DFT results

With PBEsol, we obtain for a BaFeTeO₆(112̄0) slab (space group P312, No. 149) (5.1 Å thin film) a surface energy of 0.82 J/m2.
With SevenNet-0 (machine-learned potential), we obtain for Nb2CuCS2 (space group P3m1) a volume of 14.9 Å³/atom.
Calculations on a Hf dopant on a Zr site (HfZr) in Ba₂ZrRhO₆ (space group Fm3̄m, No. 225) (substituted fraction x = 1/4) with PBEsol+DMFT yield a largest lasting moment of a d shell in the paramagnet of 0.754 μB and a largest instantaneous moment of a d shell of 1.401 μB.
Calculations on a Zr₄TiN₅(110) slab (space group I4/m, No. 87) (5.0 Å thin film) with HSE03 yield a work function of 2.50 eV.
Calculations on a Fe₈Zn(100) slab (space group I4/mmm, No. 139) (8.4 Å thin film) with PBEsol yield a density of states within about 0.2 eV of the Fermi level of 1.004 states/eV per atom, a spin polarisation near the Fermi level of -22.54 % and a largest spin moment on one atom of 2.882 μB.
With optB88-vdW, we obtain for a S dopant on a P site (SP) (site 3 of 3) in B₅P₃AsSb (space group R3m, No. 160) (substituted fraction x = 1/12) (remark: doubtful: it includes the strain energy of another functional's geometry) a substitution energy of 1.22 eV.
With r2SCAN, we obtain for a neutral S vacancy (next to 4 Cd) in MgCd2S3 (space group P3m1) (24-atom cell) a mean outward shift of the defect site's first shell of neighbours of -0.358 Å and a largest shift of a host atom of 0.650 Å.
With PBEsol, we obtain for a Th₂N₂S(112̄0) slab (space group P3̄m1, No. 164) (12.0 Å thin film) an ionization energy of 3.63 eV.
With HSE03, we obtain for the (100) surface of TaGa2Al (space group I4/mmm) (3.8 Å film) a computed band gap of 0.00 eV.
With r2SCAN-L, we obtain for Sn₂ZrF₈ (space group C2/m, No. 12) a hole mass (harmonic mean over directions) of 1.221 m_e.
With PBEsol, we obtain for a neutral N vacancy in HfZr3CN3 (space group Pm-3m) (32-atom cell, from the pure elements) a formation energy of 3.59 eV.
Calculations on the neutral Ge vacancy (VGe) (site 4 of 14) in SnGe₁₄Si (space group R3m, No. 160) (periodic cell with 48 atoms) with WC yield a largest spin moment on one atom of 0.000 μB.
With MACE-MPA-0 (machine-learned potential), we obtain for a neutral Se-on-Te antisite (site 1 of 2) in Nb2SSeTe2 (space group P3m1) (24-atom cell, from the pure elements) (remark: doubtful: it includes the strain energy of another functional's geometry) a formation energy of -0.48 eV.
With HSE06, we obtain for a Zr₆Zn₅In(001) slab (space group Immm, No. 71) (6.5 Å thin film) a density of states within about 0.2 eV of the Fermi level of 0.692 states/eV per atom.
Calculations on a Ni dopant on a Co site (NiCo) (site 1 of 4) in CoCu (space group R3m, No. 160) (6.25% Ni doping) with r2SCAN yield a lattice constant a of 2.480 Å, a lattice constant c of 50.25 Å, a mean distance from the doped site to its 12 nearest neighbours of 2.484 Å and a change in volume per atom of -0.086 %.
Calculations on Hf3Ta3Ir10 (space group P2/m) with SevenNet-0 (machine-learned potential) yield a bulk modulus of 270 GPa.
With r2SCAN, we obtain for a SnGe(101̄0) slab (space group P6₃mc, No. 186) (H-terminated 3.7 Å slab) an electron affinity of 3.40 eV.
With LDA, we obtain for Pd₄CuAg (space group P1̄, No. 2) a density of states within about 0.4 eV of the Fermi level of 1.283 states/eV per atom.
Calculations on AgInS2 (space group Pmn21) with PBEsol yield a density of states within about 0.2 eV of the Fermi level of 0.063 states/eV per atom.
Calculations on Hf4S2Se5Te (space group P3m1) with rev-vdW-DF2 yield a density of states within about 0.4 eV of the Fermi level of 0.159 states/eV per atom.
Calculations on Ga substituting for Al in IrCuAl2 (space group Fm-3m) (1 in 16) with SG4 yield a substitution energy of 0.67 eV.
Calculations on a neutral Mn-on-Ge antisite in Ba3MnGe2O8 (space group P-3m1) (28-atom cell) with PBEsol yield a computed gap between filled and empty levels of 0.297 eV.
With r2SCAN+D3(BJ), we obtain for a Bi dopant on a Sn site (BiSn) in SnTiNb₂S₈ (space group C2, No. 5) (substituted fraction x = 1/4) a density of states within about 0.4 eV of the Fermi level of 0.429 states/eV per atom.
With PBEsol, we obtain for Ta₄NbMo (space group P4/mmm, No. 123) a density of states within about 0.4 eV of the Fermi level of 1.132 states/eV per atom.
With PBEsol, we obtain for the neutral O vacancy (Vac_O) (site 1 of 5) in Y₃VO₇ (space group C222₁, No. 20) (44-atom supercell, elemental reference states) a formation energy of 5.51 eV.
Calculations on a Si dopant on an Al site (SiAl) in WCrFeAl (space group F4̄3m, No. 216) (substituted fraction x = 1/8) with PBEsol+DMFT yield a largest lasting moment of a d shell in the paramagnet of 0.552 μB and a largest instantaneous moment of a d shell of 1.914 μB.
Calculations on a Te dopant on a S site (TeS) (next to 3 Hf) in HfTaS₂Se₂ (space group P3m1, No. 156) (substituted fraction x = 1/8) with PET-OMat-S (machine-learned potential) (remark: doubtful: it includes the strain energy of another functional's geometry) yield a substitution energy of 1.32 eV.
Calculations on a neutral Ta vacancy in TaSn2 (space group I4/mcm) (24-atom cell, Sn-rich) with HSE06 (remark: doubtful: it includes the strain energy of another functional's geometry) yield a formation energy of 1.43 eV.
Calculations on Ni₃Sb (space group I4/mmm, No. 139) with PBEsol yield a bulk modulus of 191 GPa.
With r2SCAN+rVV10, we obtain for a MgZnO₂(100) slab (space group P4/nmm, No. 129) (6.0 Å thin film) an ionization energy of 4.89 eV.
With PBEsol, we obtain for the neutral Ru vacancy (VRu) in MnRuIrGe (space group F4̄3m, No. 216) (periodic cell with 32 atoms) a mean outward shift of the defect site's first shell of neighbours of -0.105 Å and a largest shift of a host atom of 0.127 Å.
With r2SCAN, we obtain for a Ce dopant on a Ti site (CeTi) (12-fold site) in Ti₅Se₄ (space group I4/m, No. 87) (substituted fraction x = 1/15) (remark: doubtful: it includes the strain energy of another functional's geometry) a substitution energy of 1.56 eV.